crystal; system; functional; remark; energy shift on doping of the lowest component of the split conduction band minimum [eV]; Bloch spectral weight of the lowest-lying level of the split CB edge [%]; ΔE of the second-lowest split CBM level (doped minus undoped) [eV]; unfolding weight of the second CBM sublevel in order of increasing energy [%]
N-site-doped GaN (P63mc, [Cl]/([Cl]+[N]) = 6.25%, N_Cl = 2.7×10²¹ cm⁻³); periodic dopants in charge state q = 0, undoped lattice parameters from r2SCAN, w/o SOC; TASK on r2SCAN geometries; "not checked against measurements; the structure may be peculiar to so small a cell; the conduction band edge is ill-defined"; -1.318; 35; 0.503; 60